{"formula": "amorphous InGaZnO4 of low density (4.75 g/cm³)", "case": "Zn atom (neighbours O at 1.94, 1.96, 2.00 and 2.21 Å; nearest metal Ga at 3.08 Å; 2.61 Å from the defect) at interstitial H (charge +1; as a hydroxyl; nearest metals Zn at 2.6 Å, In at 2.6 Å, In at 2.7 Å, Ga at 3.3 Å and Ga at 3.6 Å)", "xc": "LAK on r2SCAN geometries", "remark": "such values missed their lab check; a learned potential made the glass; includes a lasting rearrangement of the glass; the sign means little, as η is near 1", "⁶⁷Zn NMR quadrupolar coupling parameter C_Q [MHz]": 14.7, "asymmetry parameter η of the electric field gradient tensor": 0.99}